DFT results

low-density amorphous structure of InGaZnO4 at 5.53 grams per cubic centimetre, Zn atom (bonded to 4 O; 2.80 Å from the defect) at an O vacancy (charge 0; the missing O was bonded to 1 In, 1 Ga and 1 Zn; nearest metals Zn at 1.4 Å, Ga at 1.7 Å, In at 1.9 Å, Zn at 2.8 Å and Zn at 3.4 Å) by r2SCAN (remark: not checked against measurements; a learned potential made the glass; with the core hole its sign may differ) → Zn 1s XPS binding energy shift (initial-state approximation) referenced to the mean of all Zn sites in the defect-free film 0.11 eV, ΔEB(Zn 1s, initial state) with respect to the same site in the defect-free cell 0.10 eV